We ran r2SCAN+rVV10 on the (010) monoclinic Ca3Si4Zn2 surface [C2/m] (thickness t = 4.1 Å) and found that its specific surface energy is 1.15 J m-2.
When the (110) cubic TaTiW2 surface [F-43m] (thickness t = 11.2 Å) is calculated with DFT-HSE06 (remark: doubtful: it includes the strain energy of another functional's geometry), the specific surface energy is 2.82 J m-2.
When the (010) orthorhombic In3NP2 surface [Imm2] (thickness t = 11.9 Å) is calculated with DFT-r2SCAN, the specific surface energy is 0.73 J m-2.
We ran DFT-PBEsol on the (100) tetragonal EuIr2Si2 surface [I4/mmm] (thickness t = 6.1 Å) and found that its specific surface energy is 2.07 J m-2.
When the (0001) CrSi2-type tantalum digermanide surface (thickness t = 9.0 Å) is calculated with SevenNet-0 (machine-learned potential), the specific surface energy is 1.09 J m-2.
When the (101) surface of BaSc2As2 [I4/mmm] (4.2 Å film) is calculated with DFT-PBEsol, the specific surface energy is 0.88 J m-2.
We ran PET-OMAD-S (machine-learned potential) on the (100) surface of Sc2Zn [Pnma] (6.1 Å film) and found that its specific surface energy is 1.47 J m-2.
We ran DFT-HSE06 on the (001) monoclinic N3NbSr2 surface [C2/c] (thickness t = 12.5 Å) and found that its specific surface energy is 0.89 J m-2.